Calculated properties

We ran transition-state theory on optB88-vdW//r2SCAN+rVV10 on the reaction [C2H3O2]* + Hf(NEtMe)4 → NEtMe* + [C2H3O2]Hf(NEtMe)3 (Hf(NEtMe)4 = tetrakis(ethylmethylamido)hafnium) at a full inhibitor layer of acetic acid (bound by AcOH + NH2* → C2H3O2* + NH3; 4.3 per nm²) on amorphous Si3N4 with 4.3×10¹⁴ cm⁻² NH2 and 4.3×10¹⁴ cm⁻² NH (in-plane cell area 1.16 nm², pressure of the gas 10 Pa) (remark: not checked against measurements; crowded by its periodic images; from a constrained structure, not a true saddle; its edge-sharing tetrahedra may be unusually reactive; one patch of a glass that a learned potential made; the slab has a lower form; with estimated vibrations) and found that its log10 of the net rate per site in s⁻¹, ignoring competing reactions (150 °C) is -25.7, its log10 of the net rate per site in s⁻¹, ignoring competing reactions (250 °C) is -22.1 and its log10 of the net rate per site in s⁻¹, ignoring competing reactions (350 °C) is -19.6.

When the reaction O-H* + Hf(MeCp)2Me(OMe) → O-Hf(MeCp)2(OMe)* + CH4 (Hf(MeCp)2Me(OMe) = methoxo(methyl)bis(methylcyclopentadienyl)hafnium) at a full inhibitor layer of bis(dimethylamino)dimethylsilane (bound by SiMe2(NMe2)2 + H* → SiC4H12N* + C2H7N; 2.1 per nm²), less one molecule per cell, on amorphous SiO2 with 4.1 OH per nm² (1.45 nm² cell, gas at 10 Pa) is calculated with transition-state theory on r2SCAN+rVV10 (remark: not checked against measurements; one patch of a glass that a learned potential made; the reference layer relaxed to a lower form; the slab has a lower form; with estimated vibrations), the log10 of the net rate per site in s⁻¹, ignoring competing reactions (150 °C) is -5.8, the log10 of the net rate per site in s⁻¹, ignoring competing reactions (250 °C) is -5.4 and the log10 of the net rate per site in s⁻¹, ignoring competing reactions (350 °C) is -5.1.